{"formula": "a shorted capacitor of polar (Pca21) Hf0.5Zr0.5O2 (001) between Cu(111) electrodes", "case": "8 cation planes thick, ordered alloy, fcc Cu strained to fit the film, abrupt single-domain model, polarization counted from cubic fluorite, polarized from bottom to top, with one O moved from the film's outermost layer into the electrode at the top interface, one per 79 Å², neutral cell", "xc": "r2SCAN+rVV10", "remark": "this method missed its lab check", "energy cost of moving the O atom from the film into the electrode [eV]": 4.03}
{"formula": "a-InGaO (In:Ga = 1:1)", "case": "O atom (bonded to 2 In and 1 Ga; to 3 In and 1 Ga without the defect; 2.89 Å from the defect) at an O vacancy holding one H (charge -1; as H on metal; the missing O was bonded to 1 In and 2 Ga; nearest metals Ga at 1.7 Å, In at 2.0 Å, Ga at 3.0 Å, Ga at 3.5 Å and Ga at 3.5 Å)", "xc": "DFT (r2SCAN)", "remark": "not checked against measurements; a learned potential made the glass; it may ionize in a larger cell; metals trap two of the electrons, and in HSE06 such forms are almost never as stable as charge +1; includes a lasting rearrangement of the glass; without the cell's charged background, about 0.2 eV higher per unit of positive charge; with the core hole its sign may differ", "initial-state chemical shift of the O 1s binding energy from its mean in the defect-free film [eV]": 0.77, "initial-state chemical shift of the O 1s XPS binding energy from the same atom's defect-free value [eV]": -0.05}
{"formula": "rocksalt MgO with 6 Mg replaced by Be in a supercell of 16 formula units", "case": "one quasi-random cell, stress-free, space group P1, pseudocubic axes a ≤ b ≤ c, single domain at 0 K and fixed strain", "xc": "r2SCAN+rVV10 with PBEsol's Born charges and ε∞", "remark": "this method missed its lab check; the rock-salt cell is probably only metastable; the rock-salt cell is far from its ideal form; r2SCAN+rVV10 misses the rise in permittivity seen in real (Be,Mg)O films", "smallest principal value of the zero-frequency dielectric tensor": 6.38, "second-largest principal static dielectric constant": 8.28, "highest principal value of the static permittivity tensor": 15.6}
{"formula": "TiN/Al0.67Sc0.33N/TiN stack in short circuit ((0001)-oriented wurtzite film, Ti-terminated (111) electrodes)", "case": "8 cation planes thick, ordered alloy with zigzag chains of the rarer cation, rock-salt TiN strained to fit the film, abrupt single-domain model, with 1/3 N removed and 1/3 O added for each outermost cation at its top interface, polarized toward the top interface, at the interface that the polarization points toward", "xc": "r2SCAN+rVV10", "remark": "not checked against measurements; the electrode is strained by up to 5.6%", "largest outward offset of the film's O from its terminal cation layer [Å]": -0.69}
{"formula": "C", "sg": "Fd-3m", "case": "substitutional Al atom neighboring a C vacancy, charge -1, spin 1, about D3d symmetry, nucleus: Al with 6 C at 2.02 Å, part of the defect, 2.02 Å from the atom with the most spin", "xc": "PBEsol on HSE06 geometries", "remark": "the isotropic part lacks core polarization", "²⁷Al Fermi contact coupling A_iso [MHz]": -36.2, "²⁷Al anisotropic hyperfine constant b (A∥ = a + 2b) [MHz]": 1.03}
{"formula": "BH3_ads on rhodium (100)", "xc": "detailed balance with unit sticking on RPBE//rev-vdW-DF2", "remark": "the same calculation in rev-vdW-DF2 missed its lab check on binding energies", "log₁₀ of the desorption rate coefficient in s⁻¹ at 200 °C": -8.2, "log₁₀ of the desorption rate coefficient in s⁻¹ at 300 °C": -4.0, "log₁₀ of the desorption rate coefficient in s⁻¹ at 400 °C": -1.0}
{"formula": "the reaction 3 MoO2Br2(g) + 2 Si2H6(g) → Mo(s) + 2 MoOBr3(g) + 4 SiO(g) + 6 H2(g)", "xc": "ωB97M(2) with measured sublimation enthalpies", "remark": "the same calculation in ωB97M-V missed its lab check", "reaction enthalpy at 298 K [eV]": 4.34}
{"formula": "the reaction 8/3 Ti(CH3)Cl3(g) + 8/3 [Al(CH3)2Cl]2(g) → TiAl2(s) + 5/3 TiCl4(g) + 10/3 Al(CH3)Cl2(g) + 10 CH3(g)", "xc": "ωB97M-V with measured sublimation enthalpies and rev-vdW-DF2's formation energy of the solid", "remark": "this method missed its lab check", "reaction enthalpy at 298 K [eV]": 19.88}
{"formula": "gas-phase ligand exchange Sn(N(CH3)2)4 + SiH2Cl2 → Sn(N(CH3)2)3Cl + SiH2ClN(CH3)2", "xc": "transition-state theory with Eckart tunneling on PW6B95-D3(BJ)//ωB97X-D3(BJ)", "remark": "not checked against measurements; part of the path wasn't followed, so the barrier may be higher; a lower saddle may exist; overstated, as the saddle lies below the reactants", "log₁₀ of the rate coefficient in cm³ molecule⁻¹ s⁻¹ at 100 °C in the high-pressure limit": -15.2, "log₁₀ of the rate coefficient in cm³ molecule⁻¹ s⁻¹ at 200 °C in the high-pressure limit": -15.3, "log₁₀ of the rate coefficient in cm³ molecule⁻¹ s⁻¹ at 300 °C in the high-pressure limit": -15.4, "log₁₀ of the rate coefficient in cm³ molecule⁻¹ s⁻¹ at 400 °C in the high-pressure limit": -15.4}
{"formula": "gaseous HNSi", "case": "name: iminosilylene", "xc": "binary-encounter-Bethe (BEB) theory on G0W0 levels//ωB97X-D3(BJ)", "remark": "not checked against measurements", "total ionization cross section at an incident electron energy of 12 eV [Å²]": 0.390, "total ionization cross section at an incident electron energy of 15 eV [Å²]": 1.44, "total ionization cross section at an incident electron energy of 20 eV [Å²]": 2.86, "total ionization cross section at an incident electron energy of 30 eV [Å²]": 4.62, "total ionization cross section at an incident electron energy of 50 eV [Å²]": 5.82, "total ionization cross section at an incident electron energy of 70 eV [Å²]": 5.93}
{"formula": "amorphous HfO2 film on amorphous InGaZn4O7", "case": "O atom (bonded to 1 H at 0.98 Å, 1 Ga at 1.99 Å and 1 In at 2.20 Å; bonded to the added H; 5.3 Å into the amorphous InGaZn4O7 from the interface) at Al on Zn's site with added H (charge +2; 3.6 Å into the amorphous InGaZn4O7 from the interface) in a stack", "xc": "r2SCAN ΔSCF on HSE06 geometries", "remark": "atoms' shifts narrowly missed their lab check; one small model of the interface", "O 1s binding energy shift with respect to the same atom without the defect [eV]": 2.37}
{"formula": "Ag solute at the fcc Ir Σ3 (112)[1-10] STGB", "case": "substituting for Ir, 5.52 solute atoms per nm²", "xc": "PBEsol + Landauer transport", "remark": "the same calculation in r2SCAN missed its lab check on pure metals' clean boundaries; may not be converged", "segregation-induced change in GB specific resistance [fΩ m²]": 0.2, "specific resistance (resistance × area) [fΩ m²]": 0.762, "electron reflection coefficient R (mean) [%]": 60.6, "ballistic Landauer conductance per unit area [×10¹⁵ S/m²]": 0.7946}
{"formula": "AlN", "case": "substitutional Ga on the Al site neighboring substitutional Zn on the Al site, charge +1, spin 1, about Cs symmetry, nucleus: Ga with 4 N at 1.92 to 1.98 Å, part of the defect, 4.93 Å from the atom with the most spin", "xc": "hybrid DFT (HSE06)", "remark": "the isotropic part lacks core polarization", "⁶⁹Ga isotropic hyperfine coupling [MHz]": -42.4, "⁶⁹Ga anisotropic hyperfine parameter b (A∥ = a + 2b) [MHz]": 1.32}
{"formula": "clean AlSb(110)", "case": "reaction PH2C(CH3)3(g) → PHC(CH3)3* + H* (dissociative adsorption; PHC(CH3)3 goes to the Al atom and H to the Sb atom) at two bonded surface atoms (bare Al and bare Sb), 1.61 nm² cell", "xc": "transition-state theory on RPBE//r2SCAN+rVV10", "remark": "r2SCAN+rVV10 missed its lab check on barriers", "log10 k_ads→TS (k in s⁻¹) at 400 °C": 2.7, "log10 k_ads→TS (k in s⁻¹) at 550 °C": 4.6, "log10 k_ads→TS (k in s⁻¹) at 700 °C": 5.9}
{"formula": "reaction Al(hfac)* → Al* + hfac* on Al/Cu-terminated η2-CuAl(001) (axes b < c < a)", "case": "hfac: hexafluoroacetylacetonate", "xc": "harmonic transition-state theory on RPBE//rev-vdW-DF2", "remark": "the barrier may be too low, as DFT didn't follow the whole path", "log10 k_f(200 °C) in s⁻¹": -1.7, "log10 k_f(300 °C) in s⁻¹": 0.9, "log10 k_f(400 °C) in s⁻¹": 2.7, "lg(k_rev/s⁻¹) at 300 °C, site-normalised, unit coverages": 2.2}
{"formula": "ordered Hf0.5Zr0.5O2", "sg": "Pc", "case": "substitutional N on the O site neighboring substitutional Sc on the Hf site, polar orthorhombic phase, Hf and Zr in alternate (001) planes, charge +3, at a 3-fold site of O, C1 symmetry, local vibrational mode: the highest of 2", "xc": "DFT (r2SCAN)", "fraction of the mode's kinetic energy localized on the defect's N atom": 0.61, "mode kinetic energy fraction on O at 1.35 Å from the defect's N": 0.23, "mode kinetic energy fraction on O at 1.37 Å from the defect's N": 0.16}
{"formula": "O vacancy near the interface of HfO2 on SiO2 on Si(001)", "case": "3.6 Å into the amorphous HfO2 from interface 3, the second interface of SiO2 with HfO2, at a site bonded to 3 Hf", "xc": "hybrid DFT (HSE06)", "remark": "one site in one model", "net spin magnetic moment in charge state +2 [Bohr magnetons]": 0.00, "closest Hf–Hf distance across the vacancy at charge +2 [Å]": 3.33}
{"formula": "a-InGaO (In:Ga = 1:5)", "case": "Ga atom (bonded to 4 O; 3.80 Å from the defect) at an O vacancy (charge +2; the missing O was bonded to 1 In and 2 Ga; nearest metals Ga at 2.1 Å, Ga at 2.3 Å, In at 2.4 Å, Ga at 3.1 Å and Ga at 3.2 Å)", "xc": "LAK on r2SCAN geometries", "remark": "such values missed their lab check; a learned potential made the glass; includes a lasting rearrangement of the glass", "C_Q(⁷¹Ga) [MHz]": -23.2}
{"formula": "bare TiN(100)", "case": "Cl atom (bonded to Ti of the surface; one of 2 alike) of the adsorbed product of the step TiCl3* → TiCl2* + Cl* (earlier: TiCl4 dissociates at its bond to Cl), coverage 0.86 per nm²", "xc": "r2SCAN ΔSCF on r2SCAN+rVV10 geometries", "remark": "its lab check passed, but had no case like this; the product may have lower forms", "Cl 2p3/2 binding energy (referenced to the Fermi level, calibrated to one measured line) [eV]": 197.94}
{"formula": "a shorted capacitor of tetragonal (P4mm) PbZr0.5Ti0.5O3 (001) between Ir(001) electrodes", "case": "17 cation planes thick, ending in (Zr,Ti)O2, ordered alloy, fcc Ir strained to fit the film, abrupt single-domain model", "xc": "TASK on r2SCAN+rVV10 geometries", "remark": "the same calculation in HSE06 missed its lab check; carriers spilled into the film in r2SCAN+rVV10, so barriers and fields reflect a pinned band edge, not the interface", "electron barrier height for polarization directed away from the interface [eV]": 1.44, "n-type Schottky barrier with polarisation pointing towards the interface [eV]": -0.02, "E_F − E_V at the interface that the polarisation points away from [eV]": 1.98, "p-type SBH (polarization into the interface) [eV]": 3.44}
{"formula": "o-HfO2", "sg": "Pca21", "case": "substitutional Y on the Hf site neighboring a missing O atom, charge 0, spin 1/2, on the O site with 3 Hf at a mean 2.10 Å, about C1 symmetry, nucleus: O with 3 Hf at 2.07 to 2.16 Å and 1 Y at 3.01 Å, 4.76 Å from the atom with the most spin", "xc": "hybrid DFT (HSE06)", "remark": "the electron may be partly the host's own; the sign means little, as η is near 1", "¹⁷O NQCC [MHz]": 1.33, "quadrupole asymmetry parameter": 0.98}
{"formula": "a-InGaZnO (In:Ga:Zn = 3:2:1)", "case": "Zn atom (neighbours O at 2.00, 2.05, 2.06 and 2.07 Å; H at 1.71 Å; nearest metal In at 3.08 Å; 1.71 Å from the defect) at an O vacancy with one H 2.9 Å away (charge -1; as H on metal; the missing O was bonded to 1 In, 1 Ga and 2 Zn; the metals nearest to the vacant site are Ga at 1.7 Å, In at 1.9 Å, Zn at 2.2 Å, Zn at 2.3 Å and In at 3.6 Å)", "xc": "HSE06 ΔSCF on r2SCAN geometries", "remark": "not checked against measurements; a learned potential made the glass; it may ionize in a larger cell; metals trap two of the electrons, and in HSE06 such forms are almost never as stable as charge +1; without the cell's charged background, about 0.2 eV higher per unit of positive charge", "Zn 2p XPS binding energy shift vs. the mean over Zn atoms in the defect-free film [eV]": -0.42}
{"formula": "zinc-blende ZnS", "sg": "F-43m", "case": "N on S's site, charge -1, atom: Zn with 1 N at 1.95 Å and 3 S at 2.42 Å, 2.0 Å from the defect", "xc": "DFT (r2SCAN)", "net Bader charge on Zn in the ground state [e]": 0.99, "shift in the QTAIM atomic charge of Zn from its value in the defect-free crystal [e]": 0.04}
{"formula": "reaction RhH(PF3)4(g) + Al(N(CH3)2)3(g) → RhAl(s) + HN(CH3)2(g) + 4 PF3(g) + 2 CH3NCH2(g) + H2(g)", "xc": "optB88-vdW//rev-vdW-DF2", "remark": "this method missed its lab check, putting depositions too far uphill", "ΔE_elec of reaction [eV]": 3.04, "reaction free energy ΔG(T = 200 °C, p_i = 1 bar for each gas) [eV]": -1.90, "reaction free energy ΔG(T = 300 °C, p_i = 1 bar for each gas) [eV]": -2.81, "reaction free energy ΔG(T = 400 °C, p_i = 1 bar for each gas) [eV]": -3.72}
{"formula": "(101) surface of α-cristobalite SiO2 with 4.9 Q³ silanols/nm²", "case": "band of the umbrella of CH3 bonded to Si (2 modes per cell) at the reacting site after the step O-H* + SiMe3(NEt2) → O-SiMe2(NEt2)* + CH4, 1.6 nm² cell", "xc": "rev-vdW-DF2", "remark": "such values missed their lab check in r2SCAN+rVV10; the product may have lower forms", "intensity-weighted average harmonic wavenumber [cm⁻¹]": 1246}
{"formula": "rocksalt SrO with 1 Sr replaced by Ba in a supercell of 16 formula units", "case": "stress-free, space group Im-3m, pseudocubic axes a ≤ b ≤ c", "xc": "DFT (LDA)", "remark": "the same calculation in PBEsol on the r2SCAN+rVV10 structure missed its lab check", "electronic dielectric constant along a": 3.91, "relative permittivity at optical frequencies for E ∥ b": 3.91, "ε_∞ along c": 3.91}
{"formula": "OH⁻-mediated Ge–Si bond scission in the SiGe model cluster Ge(SiH3)(OH)2-SiH3 in water", "case": "6 further explicit waters, etchant at 1 mol/L, associative path", "xc": "ωB97M-V/SMD//B3LYP-D4", "remark": "this method missed its lab check", "ΔG of the product complex vs. separated reactants (25 °C) [kJ/mol]": -30.7}
{"formula": "anatase-phase TiO2 (space group I41/amd) with 0.781% of the O atoms replaced by F (4.6×10²⁰ cm⁻³)", "case": "periodic array of neutral dopants, at the undoped r2SCAN lattice, no spin-orbit coupling", "xc": "TASK on r2SCAN geometries", "remark": "not checked against measurements", "dopant-induced VB edge shift (host-core reference) [eV]": -0.026, "retained spectral weight at the valence band maximum (VBM) [%]": 99, "F character of the VBM [%]": 0.0, "energy shift of the bottom of the conduction band on doping, with the cores of the host atoms lined up [eV]": 0.021, "fraction of spectral weight preserved at the conduction band edge [%]": 99, "F contribution to the conduction band minimum [%]": 0.0}
{"formula": "InGaZnO4 (amorphous, quench rate = 3 K/ps)", "case": "12 O atoms (those within 4 Å of the defect) at interstitial H (charge -1; as H on metal; nearest metals Zn at 1.6 Å, Ga at 1.7 Å, Zn at 3.0 Å, Ga at 3.2 Å and In at 3.3 Å)", "xc": "DFT (r2SCAN)", "remark": "not checked against measurements; a learned potential made the glass; usually not the lowest form at this charge; without the cell's charged background, about 0.2 eV higher per unit of positive charge", "average O 1s XPS binding-energy shift (initial-state approximation, referenced to the same atoms without the defect) [eV]": -0.11}
{"formula": "beta-SiC", "case": "substitutional Sn on the C site, charge +2, 2 unpaired electrons, no free-carrier scattering", "xc": "r2SCAN + T-matrix and Boltzmann transport", "remark": "this method missed its lab check on dopants that give free carriers; the defect's scattering is probably a little low; leaves out scattering by the defect's spin or reorientation; may not be converged in the phonon mesh; rough, as its electronic state depends on the k-points", "threshold defect concentration (10% decrease in lattice thermal conductivity κ_lat, 300 K) [cm⁻³]": 1.4e+18, "threshold defect concentration (50% decrease in lattice thermal conductivity κ_lat, 300 K) [cm⁻³]": 2.8e+19}
{"formula": "amorphous In-Ga-Zn oxide (In:Ga:Zn = 3:1:1)", "case": "In atom (neighbours O at 2.16, 2.22, 2.29, 2.30 and 2.36 Å; H at 1.80 Å; nearest metal In at 3.29 Å; 1.8 Å from the defect) at interstitial H (charge -1; as H on metal; nearest metals In at 1.8 Å, In at 2.2 Å, In at 2.8 Å, Ga at 3.6 Å and In at 3.6 Å)", "xc": "LAK ΔSCF on r2SCAN geometries", "remark": "not checked against measurements; a learned potential made the glass; the structure isn't a minimum in HSE06; usually not the lowest form at this charge; includes a lasting rearrangement of the glass; without the cell's charged background, about 0.2 eV higher per unit of positive charge", "In 3d XPS binding energy shift vs. the mean over In atoms in the defect-free film [eV]": 0.04}
{"formula": "rutile SnO2", "sg": "P42/mnm", "case": "substitutional Co on the Sn site, charge +1, spin 1, about C2v symmetry, nucleus: O with 1 Co at 1.81 Å and 2 Sn at 2.13 Å, 1.81 Å from the atom with the most spin", "xc": "hybrid DFT (HSE06)", "remark": "the ground state is unsure", "¹⁷O hyperfine coupling (A_xx + A_yy + A_zz)/3 [MHz]": -0.14, "¹⁷O dipolar hyperfine coupling T (A∥ = a_iso + 2T) [MHz]": -9.99, "¹⁷O NQCC [MHz]": -7.39, "quadrupole asymmetry parameter": 0.87, "Voronoi spin population of the atom [electrons]": 0.029, "integrated p spin density inside the atomic PAW sphere [electrons]": 0.022}